DFT results

We ran rev-vdW-DF2//r²SCAN+rVV10 on the reaction O-[C3H9Si]* + Hf(MeCp)2Me(OMe) → O-Hf(MeCp)2(OMe)* + [C3H9Si]Me (Hf(MeCp)2Me(OMe) = methoxo(methyl)bis(methylcyclopentadienyl)hafnium) at a full inhibitor layer of (dimethylamino)trimethylsilane (bound by SiMe3(NMe2) + H* → SiC3H9* + C2H7N; 2.5 per nm²), less one molecule per cell, on a-HfO₂ slab with 6.7 surface OH per nm² (cell footprint 1.19 nm²) (remark: not checked against measurements; an unconfirmed saddle; one patch of a glass that a learned potential made) and found that its ΔETS (vs. separated reactants) is 2.05 eV and its activation barrier relative to the adsorbed state is 3.00 eV. When the reaction O-H* + Ru(EtCp)2 → O-Ru(EtCp)* + EtCpH (Ru(EtCp)2 = bis(ethylcyclopentadienyl)ruthenium) at a full inhibitor layer of (dimethylamino)trimethylsilane (bound by SiMe3(NMe2) + H* → SiC3H9* + C2H7N; 2.7 per nm²) on a-Al₂O₃ slab with 7.2 surface OH per nm² (cell footprint 1.11 nm²) is calculated with HSE06-D3(BJ)//r²SCAN+rVV10 (remark: not checked against measurements; a higher saddle may lie on the way; from a constrained structure, not a true saddle; one patch of a glass that a learned potential made; the slab has a lower form), the ΔETS (vs. separated reactants) is 3.03 eV, the activation barrier relative to the adsorbed state is 3.89 eV and the ΔE‡ shift of the TS level by the inhibitor (inhibited − uninhibited, best site on each) is 2.08 eV.